First-principles data

Q: What does HSE06 give for substitutional Na in cubic diamond (carbon) (charge -2, spin 1/2, about C3v symmetry, nucleus: Na with 12 C at 1.86 to 2.57 Å, part of the defect, 1.86 Å from the atom with the most spin)?
A: The sodium-23 electric quadrupole coupling constant eQV_zz/h is 9.89 MHz, the asymmetry parameter η is 0.00, the N↑ − N↓ in the atom's Voronoi cell is 0.051 electrons, the PAW-sphere s spin population of the atom is -0.001 electrons and the net p-electron spin within the atom's projector augmented-wave sphere is 0.044 electrons.

Task: estimate the r2SCAN on HSE06 geometries result for Na substituting for Al in corundum (alumina) (charge 0, spin 1, about C1 symmetry, nucleus: Na with 6 O at 2.04 to 2.24 Å, part of the defect, 2.1 Å from the atom with the most spin).
Answer: sodium-23 electric quadrupole coupling constant eQV_zz/h -5.19 MHz and N↑ − N↓ in the atom's Voronoi cell 0.022 electrons

Q: What does r2SCAN on HSE06 geometries give for the Zr-Na pair (Zr_Si–Na_i) in alpha-quartz silica (P3221, #154) (charge 0, spin 1/2, about C1 symmetry, nucleus: Na with 6 O at 2.14 to 2.47 Å, part of the defect, 3.16 Å from the atom with the most spin) (remark: this charge is never the stable one; the sign means little, as η is near 1)?
A: The sodium-23 electric quadrupole coupling constant eQV_zz/h is 5.30 MHz.

Task: estimate the PBEsol on HSE06 geometries result for the Na-Sc pair (Na_Sr–Sc_Ti) in antiferrodistortive strontium titanate (charge -1, spin 1/2, about C1 symmetry, nucleus: Na with 9 O at 2.52 to 2.89 Å, part of the defect, 2.74 Å from the atom with the most spin) (remark: this charge is never the stable one; some of the distortion may be the host's own).
Answer: sodium-23 electric quadrupole coupling constant eQV_zz/h 0.57 MHz and N↑ − N↓ in the atom's Voronoi cell -0.001 electrons